| formula | symmetry | method | remark | energy of mixing from VTaC2 and VNbC2 in the P-6 structure [meV/atom] |
|---|---|---|---|---|
| V3Ta2NbC6 | P-6 | DFT (LDA) | doubtful: it includes the strain energy of another functional's geometry | 1.430 |
| V3TaNb2C6 | P-6 | DFT (LDA) | doubtful: it includes the strain energy of another functional's geometry | 1.926 |